Calculated properties

Formula, Space group, Case, Method, Remark, Result
m-hafnia, -, "V_O-Ba_Hf, 3-coordinate O site, mean O–Hf bond length 2.08 Å, spin-only moments 0 μB (charge -2) and 1 μB (charge -3)", r2SCAN + one-dimensional multiphonon theory with HSE06 coupling, "a lower electronic state was found; one charge would lose its carrier to a band; such values missed their lab check badly, and real capture can be far faster", direct multiphonon capture cross-section at 300 K (electron capture at charge -2) 1e-22 cm²
diffusion of the interstitial C along the coincidence interface of Al3Sc(111) with two sheets of graphene, -, "near-coincidence match of 3:16 surface cells, in-plane rotation 30°, misfit accommodated by straining graphene 1.8% and 1.8%", r2SCAN+rVV10, the same calculation in r2SCAN missed its lab check; an idealized interface, segregation energy from the same defect in bulk Al3Sc (negative if bound) -0.64 eV
"solid Sn(C8H16NS2)2(C6H5)2 (C8H16NS2 has SMILES CCCCCCN(C)C(=S)[S-], C6H5 has SMILES [c-]1ccccc1)", -, "molecular crystal, space group C2/c, 6 formula units per primitive cell", rev-vdW-DF2, -, density 1.461 g/cm³; lattice constant along the unique axis 17.514 Å
short-circuited Ir(111)/Hf0.5Zr0.5O2(111)/Ir(111) capacitor with the film in the ferroelectric Pca2_1 phase, -, "6 cation planes thick, ordered alloy, fcc Ir strained to fit the film, abrupt single-domain model, polarization counted from cubic fluorite, with 1/2 O removed for each outermost cation at its top interface, at the top electrode", LDA on r2SCAN+rVV10 geometries, the same calculation in r2SCAN+rVV10 missed its lab check; includes any change in the interface's bonding, change in the electron barrier on polarization switching (pointing away from the electrode minus toward it) 0.01 eV
"SiH2(NEt2)2 adsorbed on Ge(100)-(2×1), with one H on each dimer atom", -, "molecular adsorption, coverage 0.39 nm⁻²", RPBE-D3//r2SCAN+rVV10, not checked against measurements, adsorption energy (negative if bound) -0.54 eV
Al/Mo co-doped tetragonal ZrO2 (P42/nmc) with 12.5% Al and 6.25% Mo on the cation sites, -, "relaxed lattice parameters and positions (zero stress), one Zr26Al4Mo2O64 SQS, no configurational averaging", LDA, "not checked against measurements; the tetragonal cell is distorted, and is tetragonal only on average", shortest edge of the pseudocubic cell 4.993 Å
amorphous InGaZnO4 of low density (5.53 g/cm³), -, "O atom (bonded to 1 In, 1 Ga and 1 Zn; 3.30 Å from the defect) at an O vacancy with one H 2.7 Å away (charge -1; as H on metal; the missing O was bonded to 2 In and 1 Zn; the metals nearest to the vacant site are Zn at 1.7 Å, In at 1.7 Å, In at 2.3 Å, Zn at 3.2 Å and In at 3.3 Å)", r²SCAN, "such values missed their lab check; a learned potential made the glass; metals trap two of the electrons, and in HSE06 such forms are almost never as stable as charge +1", quadrupole coupling C_Q of ¹⁷O 4.07 MHz; field-gradient asymmetry η 0.75
RuSi (ruthenium monosilicide), #221, "random substitution of ruthenium by fluorine, concentration 12% on the ruthenium sublattice, 6.1 per 100 sites overall, frozen ions, orientationally averaged", LDA + Kubo-Greenwood on PBEsol geometries, many defects may have changed form on relaxing, residual resistivity 84.5 μΩ cm; residual resistivity per defect concentration 14 μΩ cm per % of sites
InN(0001) surface with spectator H adatoms away from the reaction site, -, "reaction Ga(C2H5)3(g) + NH2* → NH(Ga(C2H5)2)* + C2H6(g) (exchange with a surface group; the two bonds swap partners) at a surface In atom, θ_H = 0.75 ML, neighbouring In site occupied by H, cell area 1.30 nm²", r2SCAN+rVV10, the surface rearranged as it relaxed, zero-point correction to the reaction energy (from the separated reactants to the separated products) -0.05 eV
gas-phase ligand exchange between SnCl2 and Ga(CH3)3 to form Sn(CH3)Cl and Ga(CH3)2Cl, -, -, r2SCAN-D4//ωB97X-D3(BJ), not checked against measurements, reaction enthalpy at 298 K 8.2 kJ/mol
180-degree domain wall on (11-20) in R3c-phase LiTaO3, -, "Y-wall, c-plane biaxial strain +3%", HSE06 on r2SCAN+rVV10 geometries, not checked against measurements, "calculated band gap (of a single domain, on the supercell's k-mesh) 5.3 eV; calculated band gap (with the walls, on the supercell's k-mesh) 5.0 eV; valence band edge relative to a single domain's 0.05 eV; conduction band edge relative to a single domain's -0.27 eV"
amorphous In2O3, -, "O atom (bonded to 4 In at 2.08 to 2.21 Å), defect-free, quenched sample 7", r²SCAN, such values missed their lab check; a learned potential made the glass, quadrupole coupling C_Q of ¹⁷O -2.15 MHz; field-gradient asymmetry η 0.81
the gas-phase abstraction Ta(CH3)3Cl2 + CH3 → Ta(CH3)3Cl + CH3Cl, -, -, transition-state theory with Eckart tunneling on ωB97M-V//ωB97X-D3(BJ), not checked against measurements; strong spin-orbit coupling is left out, "log10 of the reaction probability per collision (100 °C, high-pressure limit) -15.5; log10 of the reaction probability per collision (200 °C, high-pressure limit) -12.9; log10 of the reaction probability per collision (300 °C, high-pressure limit) -11.2; log10 of the reaction probability per collision (400 °C, high-pressure limit) -10.0"
Hf on Ga's site near the interface of amorphous HfO2 on amorphous InGaZnO4, -, "6.1 Å into the amorphous InGaZnO4 from interface 1, at a site bonded to 4 O", HSE06, one site in one model; shallow levels aren't counted, stable charge across the gap of amorphous InGaZnO4 1 e
hydrogen interstitial (H_i) in a-In-Ga-Zn-O with In:Ga:Zn = 2:1:2, -, "Δμ = 0 relative to ½H2, EF = CBM, sample 6 with 161 atoms", HISS, a learned potential made the glass; not checked against measurements, "formation energy at the most stable site (charge -1, counting only the hydride at -1) 0.57 eV"
bare β-Ga2O3(010), -, "surface Ga atom (bonded to 3 O, and to N of the adsorbate; 0.2 Å below the adsorbate-free surface's top heavy atom; one of 2 alike) beside the adsorbed product of the step Hf(NMe2)4 → Hf(NMe2)3* + NMe2*, coverage 0.73 per nm²", r2SCAN+rVV10, "the surface is metastable, as it has a lower form; the product may have lower forms", shortest bond length Ga-O 1.77 Å; longest bond length Ga-O 2.00 Å; bond length Ga-N (to the adsorbate) 1.96 Å
Au_6 cluster supported on a MoSe2 monolayer, -, "adsorption only, no surface reaction", PBEsol, the same calculation in r2SCAN+rVV10 missed its lab check; the flat form isn't level, energy of the heaped or upright form less the flat-lying form -0.14 eV
bare GaN(10-10), -, "ordered monolayer of the carboxylic acid C12H25NO2 (R-COOH → RCOO* + H*, R = 11-aminoundecyl, H* on a surface anion), 4.06 molecules per nm², 2 per cell", rev-vdW-DF2, this kind of calculation missed its lab check; such changes were mostly too negative, "change in work function on coating (the step in the vacuum level, with no band bending) -0.85 eV"
B penetration into stepped Ir(211), -, "1.4 boron atoms nm⁻², surface to subsurface (depth ≤ 2.15 Å), most stable site in each region", RPBE on rescaled rev-vdW-DF2 geometries, not checked against measurements; the saddle leads to a state with a displaced host atom, overall barrier (without zero-point energy) 1.63 eV
gaseous i-C3F7CN, -, name: heptafluoroisobutyronitrile, G0W0@ωB97X-D3(BJ)//ωB97X-D3(BJ), not checked against measurements, "binding energy of occupied level 11 (counted from the highest, with levels of like energy grouped) 20.2 eV; binding energy of occupied level 12 (counted from the highest, with levels of like energy grouped) 21.1 eV; binding energy of occupied level 13 (counted from the highest, with levels of like energy grouped) 21.7 eV; binding energy of occupied level 14 (counted from the highest, with levels of like energy grouped) 22.1 eV; binding energy of occupied level 15 (counted from the highest, with levels of like energy grouped) 24.0 eV; binding energy of occupied level 16 (counted from the highest, with levels of like energy grouped) 25.1 eV"
reaction Hf(CpH)(NH2)Cl* → Hf(NH2)Cl* + CpH* on Hf/N-terminated HfN(100), -, -, harmonic transition-state theory on RPBE//rev-vdW-DF2, "the barrier may be too low, as DFT didn't follow the whole path", "log10 of the forward rate constant in s⁻¹ (200 °C) -3.5; log10 of the forward rate constant in s⁻¹ (300 °C) -0.5; log10 of the forward rate constant in s⁻¹ (400 °C) 1.6; log10 of the backward rate constant in s⁻¹ (300 °C, per site at unit coverages) 5.1"
"hydroxylated anatase TiO2(001), with 4.7 terminal OH per nm²", -, "O atom (bonded to C and Hf) of intact adsorbed Hf(OMe)4, coverage 0.78 per nm²", r2SCAN ΔSCF on r2SCAN+rVV10 geometries, not checked against measurements; the real surface's full reconstruction is left out, core-level O 1s binding-energy shift (relative to O bonded to C and Hf in gaseous Hf(OMe)4) 0.07 eV; initial-state part of the O 1s shift (relative to O bonded to C and Hf in gaseous Hf(OMe)4) 1.30 eV; final-state (screening) part of the O 1s shift (relative to O bonded to C and Hf in gaseous Hf(OMe)4) -1.23 eV
an adlayer of atomic Cl on Al/Cu-terminated θ-CuAl2(101), -, 1.41 nm² cell, RPBE//rev-vdW-DF2, not checked against measurements; the surface itself rearranges, "mean formation energy per adsorbate (7.1 per nm², against Cl2(g)) -1.87 eV; mean formation energy per adsorbate (8.5 per nm², against Cl2(g)) -1.76 eV; mean formation energy per adsorbate (9.9 per nm², against Cl2(g)) -1.66 eV"
homogeneous gas-phase protolytic reaction between GaHF2 and H2 producing GaH2F and HF, -, -, transition-state theory with Eckart tunneling on ωB97M-V//ωB97X-D3(BJ), this method missed its lab check on rates, "log10 of the reaction probability per collision (100 °C, high-pressure limit) -17.3; log10 of the reaction probability per collision (200 °C, high-pressure limit) -14.3; log10 of the reaction probability per collision (300 °C, high-pressure limit) -12.4; log10 of the reaction probability per collision (400 °C, high-pressure limit) -11.0"
non-crystalline La2Si2O7, -, "reaction Si-O + HCl → Si-Cl + H-O of one molecule with one Si-O bond, first-order saddle point, one 1.69 Å bond chosen as representative, attacked Si (4 O), leaving O (2 Si, 1 La, at 90° and 135° to the bond)", r2SCAN+rVV10, a learned potential made the glass; other bonds change too; the highest of 3 saddles; leaves out any barrier to the bond's final parting, imaginary wavenumber with the rest of the glass held still 454 cm-1; distance from the attacked Si to the leaving O 1.66 Å; distance from the attacked Si to the molecule's Cl 3.13 Å; distance from the molecule's Cl to the transferred H 1.30 Å; distance from the leaving O to the transferred H 2.02 Å
0.7 nm⁻² HCl adsorbed on β-Si3N4(0001) with 6.0 nm⁻² OH and 6.0 nm⁻² NH, -, "removal of one surface atom as NH3(g), A = 1.50 nm² per surface cell", HSE06//r2SCAN+rVV10, not checked against measurements; an upper bound; the starting surface has a lower form, "removal energy (at the easiest site found, with any ligands taken from the surface) 4.30 eV"
pre-reactive complex for the oxidative addition reaction Mo(C6H6)(CO)2 + H2O → MoH(C6H6)(OH)(CO)2 in the gas phase, -, singlet state, r2SCAN-D4//ωB97X-D3(BJ), not checked against measurements, enthalpy at 298 K relative to the separated reactants -82.8 kJ/mol
diamond (carbon), -, "Pt_C, charge -1, spin 3/2, about Td symmetry, nucleus: Pt with 4 C at 1.88 Å, part of the defect and with the most spin", PBEsol on HSE06 geometries, -, net spin on the atom (in its Voronoi cell) 0.813 electrons
C3≡Si• dangling bond near the Al2O3/4H-SiC(0001) interface, -, "0.8 Å into the 4H-SiC from interface 1, the Si face, (0001), of 4H-SiC against Al2O3, total charge 0, reaction: Si• + NH3 → Si-NH2 + H", HSE06, "one path at one site in one model; an end point may not be fully relaxed; more than one step, with one saddle converged; the path dips below its start; not checked against measurements", forward barrier 0.73 eV
reaction MoH2Cp2* + H* → MoHCp2* + H2* on Mo(110) precovered with 11.4 H per nm², -, lateral cell area: 1.75 nm², optB88-vdW//rev-vdW-DF2, "the same calculation in rev-vdW-DF2 missed its lab check on clean surfaces' barriers; the barrier may be far too high, as the path may not begin at the reactant's lowest pose; the clean surface was searched harder than the layer; the clean surface's cell may differ in width; the clean surface's value is doubtful", "energy of the transition state less that on the clean surface, both relative to the gas 1.23 eV"
"AlN(0001), with three F for every four top Al atoms", -, "surface Al atom (bonded to 3 N, and to C of the adsorbate; 1.7 Å below the adsorbate-free surface's top heavy atom) beside intact adsorbed AlMe2Cl, coverage 1.00 per nm²", HSE06 ΔSCF on r2SCAN+rVV10 geometries, "its lab check passed, but had no case like this; the slab has an unscreened polarization field; the slab's own field lowers the top's lines by roughly 0.55 eV against the substrate's; at best metastable, as a reacted form is lower; a bond of the surface opens", core-level Al 2p3/2 binding-energy shift (relative to the substrate's own line) 0.03 eV
B-on-C substitutional center near the interface of SiO2 with the polar basal planes of 4H-SiC, -, "6.4 Å deep in 4H-SiC, interface 1, Si-face (0001) 4H-SiC/SiO2", HSE06, one site in one model; shallow levels aren't counted, stable charge with the Fermi level at the VBM of 4H-SiC 1 e; stable charge with the Fermi level at the CBM of 4H-SiC -1 e